Q: What does OFR2 give for a Mo substitutional on Nb (MoNb) in Heusler NbRu2Al (substitution level 1/8)?
A: The density of states within about 0.4 eV of the Fermi level is 0.241 states/eV per atom.

Q: What does optB88-vdW give for the neutral Zn self-interstitial (Zn_i) in Mg3Y3Ir2Zn (#157) (calculated in a cell of 27 atoms)?
A: The density of states within about 0.4 eV of the Fermi level is 0.629 states/eV per atom.

Task: estimate the r²SCAN+SOC result for a Ga substitutional on As (GaAs) in HfRhAs (#62) (substitution level 1/8).
Answer: density of states within about 0.4 eV of the Fermi level 0.392 states/eV per atom

Task: estimate the hybrid DFT (HSE06) result for an Ag substitutional on In (AgIn) in Ni3In (#194) (substitution level 1/6) (remark: doubtful: the cells may be in different spin or electronic states, so their differences needn't come from the stated change).
Answer: density of states within about 0.4 eV of the Fermi level 0.308 states/eV per atom, spin polarisation near the Fermi level -24.17 %, net spin moment of the cell 12.33 μB and largest spin moment on one atom 0.825 μB

Task: estimate the hybrid DFT (HSE06) result for YSc5S6 (#12).
Answer: density of states within about 0.4 eV of the Fermi level 0.433 states/eV per atom

Task: estimate the r²SCAN+rVV10 result for LaPtAs (#194).
Answer: density of states within about 0.4 eV of the Fermi level 0.303 states/eV per atom

Q: What does DFT (LDA) give for a neutral Nb vacancy (VNb) in NbNi2 (#139) (calculated in a cell of 27 atoms)?
A: The density of states within about 0.4 eV of the Fermi level is 0.879 states/eV per atom.

Q: What does optB88-vdW give for Y4BiTe3 (#65)?
A: The density of states within about 0.4 eV of the Fermi level is 0.529 states/eV per atom.

Task: estimate the r²SCAN+D3(BJ)-ATM result for a neutral Ca-on-Mg antisite (CaMg) (site 3 of 3) in CaMg5Sc4 (#123) (calculated in a cell of 40 atoms).
Answer: density of states within about 0.4 eV of the Fermi level 0.971 states/eV per atom

Q: What does HSE03 give for a neutral La vacancy (VLa) in La2RuPt3As4 (#115) (calculated in a cell of 30 atoms)?
A: The density of states within about 0.4 eV of the Fermi level is 0.428 states/eV per atom.

Q: What does DFT (r2SCAN) give for a neutral Sc vacancy (VSc) (14-fold site) in Y2Sc2O (#123) (calculated in a cell of 30 atoms)?
A: The density of states within about 0.4 eV of the Fermi level is 1.137 states/eV per atom.

Q: What does vdW-DF-cx give for Cu substituting for Co in Co2NiAl5 (R-3m) (12.5% Cu)?
A: The density of states within about 0.4 eV of the Fermi level is 0.834 states/eV per atom, the spin polarisation near the Fermi level is -47.13 %, the net spin moment of the cell is 11.38 μB and the largest spin moment on one atom is 1.307 μB.

Task: estimate the EV93 result for a neutral La-on-Mn antisite in LaMn2Rh3 (P6/mmm) (36-atom cell).
Answer: density of states within about 0.4 eV of the Fermi level 0.698 states/eV per atom, spin polarisation near the Fermi level 15.09 %, net spin moment of the cell 40.28 μB and largest spin moment on one atom 3.457 μB

Task: estimate the r²SCAN+SOC result for a Ti substitutional on Pd (TiPd) (site 2 of 2) in TiAl3-type Pd3In (#139) (substitution level 1/24).
Answer: density of states within about 0.4 eV of the Fermi level 0.445 states/eV per atom

Task: estimate the DFT (LDA) result for Zr substituting for Sc in LaScZn4 (F-43m) (1 in 4).
Answer: density of states within about 0.4 eV of the Fermi level 0.740 states/eV per atom

Task: estimate the DFT (r2SCAN) result for Co5Ga3 (#65).
Answer: density of states within about 0.4 eV of the Fermi level 0.522 states/eV per atom, spin polarisation near the Fermi level -24.74 % and largest spin moment on one atom 2.189 μB

Q: What does BEEF-vdW give for a Sn substitutional on Hf (SnHf) (site 1 of 2) in HfZrTiN3 (#187) (substitution level 1/8)?
A: The density of states within about 0.4 eV of the Fermi level is 0.333 states/eV per atom.

Task: estimate the DFT-PBEsol result for a Co substitutional on Ir (CoIr) in TiIrPdCu (#216) (substitution level 1/8).
Answer: density of states within about 0.4 eV of the Fermi level 0.410 states/eV per atom, spin polarisation near the Fermi level 0.70 %, net spin moment of the cell 0.171 μB and largest spin moment on one atom 0.287 μB

Q: What does r²SCAN+SOC give for a Sn substitutional on Bi (SnBi) (8-fold site) in CaCuBi2 (#129) (substitution level 1/16)?
A: The density of states within about 0.4 eV of the Fermi level is 0.410 states/eV per atom.

Q: What does hybrid DFT (HSE06) give for a neutral Si vacancy (VSi) (site 1 of 2) in La2AgSi3 (#69) (calculated in a cell of 24 atoms)?
A: The density of states within about 0.4 eV of the Fermi level is 0.421 states/eV per atom.

Q: What does vdW-DF2 give for a neutral La vacancy (VLa) in Sr3LaPd4 (#123) (calculated in a cell of 32 atoms)?
A: The density of states within about 0.4 eV of the Fermi level is 0.337 states/eV per atom.

Q: What does DFT (r2SCAN) give for a neutral Ga vacancy (VGa) in Hf4ZnGaN2 (#187) (calculated in a cell of 32 atoms)?
A: The density of states within about 0.4 eV of the Fermi level is 0.397 states/eV per atom.

Q: What does DFT (r2SCAN) give for a neutral Si vacancy (VSi) in Sr2RuRhSi2 (#115) (calculated in a cell of 24 atoms)?
A: The density of states within about 0.4 eV of the Fermi level is 0.494 states/eV per atom.

Q: What does DFT-PBEsol give for a neutral Sc vacancy (VSc) (site 1 of 2) in Sc3Hf2ZrN6 (#12) (calculated in a cell of 36 atoms)?
A: The density of states within about 0.4 eV of the Fermi level is 0.199 states/eV per atom.